| formula | case | method | remark | segregation energy of cerium relative to the middle of the film, negative if favourable [eV per Ce] |
|---|---|---|---|---|
| free-standing (001) slab of polar orthorhombic (Pca21) Hf$_{0.5}$Zr$_{0.5}$O$_2$ with 6 cation layers | polar axis c, Hf and Zr in alternate planes, 1×2 cell, with 2 × (OH⁻ added on the positive face and H⁺ added on the negative face), doped with 1 Ce for Hf per 53 Å² cell, dopants in the outermost cation layer at the polarization's negative face | r²SCAN+rVV10 | this method missed its lab check | -1.006 |